DFT results

Bi2Pb2Se5 (space group P-3m1, #164) was studied in rev-vdW-DF2, where its energy of formation equals -0.47 eV per atom.
Within MACE-MPA-0 (machine-learned potential), Pb2InAg (space group P-6m2, #187) is found to have an energy of formation of 0.09 eV per atom.